Calculated properties

1. thermal ALD of TiSi2 on Si-terminated C49-TiSi2(021) (axes a < c < b) from Ti(N(CH3)2)3Cp, then SiHCl3, then H2, doses: 10 Pa for 2 s then 100 Pa for 10 s then 100 Pa for 10 s, with 5 s purges: a mean-field microkinetic model on RPBE//rev-vdW-DF2 (worse than guessing on published processes) (remark: this model missed its lab check; the model has no sink for the precursor's carbon, so any that stays limits growth; some by-products' volatility is assumed; no growth of TiSi2; that may be false, as this functional puts deposition too far uphill) net Si growth per cycle (400 °C) 0.00 atoms/nm², net Ti growth per cycle (400 °C) 0.00 atoms/nm²